Calculated properties

Task: estimate the r2SCAN+D3(BJ) result for the iridium nickel selenide IrNi$_3$Se$_8$ [No. 164].
Answer: lattice parameter along the a axis 7.173 angstrom, length of lattice vector c 4.980 angstrom, theoretical density 7.483 g/cm^3, mean distance to the closest neighbouring atom 2.393 angstrom and average interlayer spacing 4.980 angstrom

Task: estimate the rev-vdW-DF2 result for the (100) facet of intermetallic SrAu$_2$Ag$_2$ [No. 139] (film thickness 8.3 Å).
Answer: work function φ 3.74 eV

Task: estimate the SCAN+rVV10 result for Ge substituting for Bi in Na3Bi [P-3c1] (1 in 6) (remark: doubtful: the moment doesn't fit the electron count, so bands are partly filled on this k-mesh).
Answer: M$_{tot}$ per cell 1.111 μB and maximum atom-resolved spin moment 0.260 μB

Task: estimate the r2SCAN meta-GGA result for the scandium ruthenium germanide Sc$_6$RuGe$_2$ [No. 189].
Answer: E$_f$ -0.70 eV/atom